First-principles data

crystal & symmetry & case & theory & result \\
\hline
NbPtGa & F-43m & - & HSE06 & theoretical direct band gap 1.07 eV; theoretical E_gap with SO coupling 0.92 eV; density 10.94 g/cm^3; ΔE vs. competing phases -19 meV/atom \\
Cu2Ta4O11 & C2/c & compare: mixture & LDA & DFT-LDA atomic volume 11.92 Å³/atom; formation energy in the local density approximation -2.670 eV/atom \\
Mg3SbAs & P3m1 & temperature: 300 & r2SCAN+rVV10 & lattice thermal conductivity along [001] at 300 K obtained by solving the BTE with r2SCAN force constants 1.25 W m-1 K-1 \\
K2Fe(SeO3)2 & R-3m & - & r2SCAN+U & heat of formation -1.50 eV/atom \\
La8Pt3Te5 & R-3m & - & r2SCAN, from the optical spectrum & ħω_p (Drude) 2.17 eV \\
Ta3C2 & R-3m & - & r2SCAN+rVV10 & photon-energy span of the hyperbolic band 0.00 eV; chroma in the L*a*b* color space 4; CIE L* 78; a* 1; CIE 1976 colour parameter b* 3; smallest principal plasma frequency ħω_p 4.58 eV \\
Au3NbTe4 & P-43m & temperature: 300 & Boltzmann equation in r2SCAN+rVV10 & κl,avg (300 K, phonon BTE, r2SCAN) 2.64 W m-1 K-1; smallest principal value of the lattice thermal conductivity tensor at 300 K from the Boltzmann transport equation with r²SCAN 2.64 W m-1 K-1; anisotropy factor κ_lat(max)/κ_lat(min) at T = 300 K from the BTE with the r2SCAN meta-GGA 1.00; mean phonon Γ/ω at 300 K (r2SCAN BTE) 2.76 %; coherence fraction κC/(κP + κC) at 300 K from r2SCAN BTE calculations 1.82 % \\
TlScSe2 & R-3m & temperature: 300, bands: hse06, carriers: electrons, doping: 19 & perturbation theory (r2SCAN) & clamped-ion permittivity ε∞ used for AMSET transport calculations 9.0 \\
SnGeTe2 & R3m & - & HSE06+D3 & theoretical direct band gap 0.68 eV; density 6.33 g/cm^3; ΔE vs. competing phases 18 meV/atom \\
MnAlSi & I4mm & (110) surface, no spin & r2SCAN & E_surf 2.15 J/m2 \\
NiPtPb2 & P-3m1 & - & r2SCAN, intrinsic part, bands filled at 300 K & σSH (r2SCAN) 205 ħ/e S/cm; σSH (r2SCAN, spin ∥ spin current) 198 ħ/e S/cm \\
Cs3YBi2 & Ibam & temperature: 300, mass of: Cs, mass: 85.5 & Boltzmann equation in PET-MAD, on a structure that the potential relaxed and DFT didn't, with Cs's mass set to 85.5 & off-diagonal share of the phonon thermal conductivity at 300 K (BTE, machine-learned force field, mass of one atomic species changed) 19.48 %; Γ_4ph/Γ_total of heat-carrying modes (300 K, MLIP-based BTE, modified mass for one element) 22.1 %; κ-weighted median phonon MFP at 300 K with mass substitution on one element (Boltzmann transport, ML force field) 5.7 nm; a-axis lattice thermal conductivity at 300 K (BTE, machine-learned potential, atomic mass of one element modified) 0.22 W m-1 K-1; b-axis lattice thermal conductivity κ_lat at 300 K with mass substitution on one element (machine-learned interatomic potential, phonon BTE) 0.24 W m-1 K-1; c-axis κL at 300 K (MLIP, phonon BTE, one element's mass modified) 0.59 W m-1 K-1 \\